| Compound | Symmetry | Functional | Drude plasma frequency [eV] | vF,rms [×10⁵ m/s] | Interconnect figure of merit ρλ [×10⁻¹⁶ Ω m²] | Lowest Drude plasma frequency [eV] | ħω_p (max) [eV] | ρλ product along the best axis [×10⁻¹⁶ Ω m²] |
|---|---|---|---|---|---|---|---|---|
| Nb₂Rh₅Ga | Pbam, #55 | DFT (r2SCAN) | 1.78 | 3.20 | 53.0 | 1.53 | 2.19 | 35.5 |
| Sc₃Ru₃Ga₂B | P6̄2m, #189 | DFT (r2SCAN) | 2.78 | 3.55 | 23.8 | 2.72 | 2.82 | 22.3 |
| Sc₃Ru₃SiAs₂ | P6̄2m, #189 | DFT (r2SCAN) | 3.73 | 5.86 | 21.6 | 1.06 | 6.29 | 7.84 |
| Sc₃CuAl₃Si₂ | P6̄2m, #189 | DFT (r2SCAN) | 3.65 | 4.49 | 17.2 | 2.68 | 4.05 | 14.3 |
| ZnNiTi(PO₄)₃ | R3c, #161 | r2SCAN+U | 0.73 | 1.85 | 188 | 0.72 | 0.74 | 181 |
| Sc₆Mn₂Sb | Immm, #71 | DFT (r2SCAN) | 0.93 | 1.16 | 70.6 | 0.81 | 1.01 | 59.2 |
| Y3Pt2Al3 | Pnma | DFT (r2SCAN) | 2.31 | 2.49 | 24.9 | 1.50 | 2.78 | 17.1 |
| Li₄Pd₃Si | R32, #155 | DFT (r2SCAN) | 3.27 | 4.33 | 21.9 | 3.05 | 3.38 | 21.6 |